HSE06-D3(BJ)//r2SCAN+rVV10 gives the reaction [C4H9O3P]H* + MoCl5 → [C4H9O3P]MoCl4* + HCl at a full inhibitor layer of butylphosphonic acid (bound by BuPO3H2 + H* → PC4H10O3* + H2; 5.1 per nm²) on Si(100)-(2×1) with two H per dimer, one on each dimer atom (supercell area of 1.18 nm²) (remark: not checked against measurements; a chelated product may be lower; the separated products may be too high) an overall reaction energy, separated reactants to separated products of 1.20 eV.